Calculated properties

## tantalum borate (space group I4_1/a)
r2SCAN results
bulk modulus K: 321 GPa

## HgZn2Be2S5 (space group C2)
r2SCAN+rVV10 results
ΔHf: -0.91 eV per atom

## As4CdGa2Si (space group I-42m)
r2SCAN+rVV10 results
net magnetic moment μ: 0.00 μB per atom

## V5O12 (space group P-1)
r2SCAN results
cell volume per atom: 15.0 Å^3/atom